Calculated properties

r2SCAN+rVV10 gives a surface Co atom (bonded to H and 9 Co, and to Si of the adsorbate; 0.1 Å above the adsorbate-free surface's top heavy atom; one of 6 alike) beside reacted trisilylamine (split into H8NSi3 (on Co) and H (on Co)) on bare Co(0001) (coverage 1.19 per nm²) (remark: other products may be lower) a bond length Co-H of 1.59 Å, a shortest bond length Co-Co of 2.40 Å, a longest bond length Co-Co of 2.54 Å and a bond length Co-Si (to the adsorbate) of 2.27 Å. r2SCAN+rVV10 predicts that a surface Co atom (bonded to H and 7 Si; 0.6 Å below the adsorbate-free surface's top heavy atom) beside reacted SiH2(NEt2)2 (split into C8H21N2Si (on Co and Si) and H (on Co)) on CoSi2(111) without adsorbates, its outer trilayer consisting of one Co plane between two Si planes (coverage 0.91 per nm²) (remark: other products may be lower) has a bond length Co-H of 1.57 Å, a shortest bond length Co-Si of 2.26 Å and a longest bond length Co-Si of 2.36 Å.